Calculated properties

Calculations on BSe [#166] with vdW-DF-cx yield a theoretical band gap of 1.7 eV.
With G0W0 with spin-orbit coupling, we obtain for Sr$_4$Ti$_3$GeO$_{12}$ [#166] a theoretical band gap of 4.0 eV.
Calculations on VW6O12 [R-3] with HSE06 yield a theoretical band gap of 1.0 eV.
With DD-RSH-CAM with spin-orbit coupling, we obtain for NaAlTe$_2$ [#140] a theoretical band gap of 2.2 eV.
With r2SCAN, we obtain for Rb$_2$SrTa$_2$O$_7$ [#139] a theoretical band gap of 2.6 eV.
Calculations on Li5MgSbSe2 [Imm2] with HSE06 yield a theoretical band gap of 2.1 eV.
With r2SCAN, we obtain for Zn$_2$NiO$_4$ [#65] a theoretical band gap of 0.0 eV.
Calculations on Ca$_5$Ag$_{12}$CdTe$_{12}$ [#162] with HSEsol yield a theoretical band gap of 1.0 eV.